First-principles data

HSE predicts that a (10-10) film of Fe2Ge (about 11 Å thick) has a calculated band gap of 0.0 eV.

HSE gives the YInGaN3(100) surface (space group P2_1, monoclinic) (10.6 Å film) a calculated band gap of 2.4 eV.

r²SCAN predicts that oxygen substituting for chlorine (site 1 of 2) in Bi2STeCl2 (space group P3m1, trigonal) (1 in 8) (remark: doubtful: the moment doesn't fit the electron count, so bands are partly filled on this k-mesh) has a net spin moment of the cell of 0.778 μB and a largest spin moment on one atom of 0.305 μB.

PET-OMAD-S (machine-learned potential) gives ordered CdS0.4Se0.4Te0.2 (space group Cm, monoclinic) (remark: without LO-TO splitting) a top optical phonon of 272 cm-1.

BEEF-vdW predicts that a neutral vacancy on the zirconium sublattice in ordered Hf0.75Zr0.25C (space group P4/mmm, tetragonal) (32-atom cell) has a density of states within about 0.4 eV of the Fermi level of 0.247 states/eV per atom.

HSE gives Ag5ZnSb (space group P4/mmm, tetragonal) a density of states within about 0.4 eV of the Fermi level of 0.327 states/eV per atom.

HSE gives the Zr2CoGa3(10-10) surface (space group P6_3/mmc, hexagonal) (4.5 Å film) a calculated band gap of 0.0 eV.

GGA-PBEsol predicts that the Pr2BiO2(101) surface (space group I4/mmm, tetragonal) (3.8 Å film) (remark: doubtful) has a net moment of 0.7 μB/atom.

r²SCAN gives Ta3Nb4Co6 (space group R-3m, rhombohedral) a volume of 14 Å³/atom.

DFT-LDA predicts that the MnSe2O5(001) surface (space group C2/c, monoclinic) (10.2 Å film) has a net moment of 0.6 μB/atom.

MS0 gives SrCrMn2F8 (space group Cmmm) (remark: not the ground state) a largest spin moment on one atom of 4.637 μB.

PET-OMat-S (machine-learned potential) predicts that zirconium substituting for yttrium in LaYRu2Si2 (space group P4mm, tetragonal) (1 in 4) has a substitution energy of 0.5 eV.